DFT results

Ti<sub>4</sub>Sb<sub>2</sub>N (space group I4/mmm) by r2SCAN → Bader volume averaged over Ti sites 11.4 Å3, Bader volume averaged over Sb sites 32.1 Å3, Bader volume averaged over N sites 11.2 Å3